Computed values

## cubic C(100) with a Ta2Se(001) overlayer
r2SCAN+rVV10 results
shortest distance across: 1.95 Å